The (010) surface plane of TlLi2Cl3 (#71) (12.8 Å film) was studied in vdW-DF-C09, where its ionization potential equals 6.19 eV. The (010) surface plane of CdRb2FCl3 (#71) (12.9 Å film) was studied in r2SCAN meta-GGA, where its ionization potential equals 6.45 eV. The (10-10) surface of KYTe2 (R-3m) (5.1 Å film) was studied in r2SCAN meta-GGA, where its ionization potential equals 4.12 eV. Within HSE06 hybrid DFT, the (100) surface plane of MnMg3O4 (#139) (8.5 Å film) (remark: not the ground state) is found to have an ionization potential of 3.40 eV. The (001) surface plane of PdAsS (#198) (11.8 Å film) was studied in r2SCAN meta-GGA, where its ionization potential equals 5.16 eV. The (11-20) surface plane of ScRbTe2 (#166) (4.3 Å film) was studied in DFT (PBEsol), where its ionization potential equals 4.86 eV. The (110) surface plane of Y8C4Bi (#12) (6.9 Å film) was studied in HSE06 hybrid DFT, where its ionization potential equals 2.94 eV. The (010) surface plane of AuScBaSe3 (#11) (6.1 Å film) was studied in r2SCAN meta-GGA, where its ionization potential equals 4.63 eV. Within DFT (PBEsol), a 2D slab of PtSn2Hf2Se10 is found to have an ionization potential of 5.60 eV. The (11-20) surface of Y2ScAlO6 (R-3) (8.2 Å film) was studied in DFT (PBEsol), where its ionization potential equals 6.08 eV. Within HSE06+D3(BJ), a 2D slab of Mn2PbBr6 (#12) (1 layer) is found to have an ionization potential of 7.40 eV. Within DFT-LDA, the (010) surface of Mg2ZnO3 (Ama2) (4.0 Å film) is found to have an ionization potential of 5.92 eV.